Computed values

Compound  Symmetry  Functional  Result
PbGeO3  R-3  r²SCAN  m_h (∥ ab) 4.3 m0; hole effective mass along the c axis 1.6 m0
Rb5CmO4  Pmmn, No. 59  r2SCAN+rVV10  a-axis hole mass m_h,a 9.7 m0; hole effective mass along the c axis 10 m0